α-cristobalite SiO2(101) with a single-silanol density of 4.9 nm⁻², band of the bend of OH bonded to Si (mixed with the Si-O stretch of OH bonded to Si; the higher in wavenumber of 2 such; one mode per cell) at the reacting site after the step O-SiMe3* + ZrCl4 → O-ZrCl3* + SiMe3Cl (earlier: SiMe3(NMe2) binds at O-H and loses NMe2 as HNMe2), 1.6 nm² per periodic cell / r2SCAN+rVV10 (remark: the product may have lower forms) / relative weight of the specified vibration in the band 50 %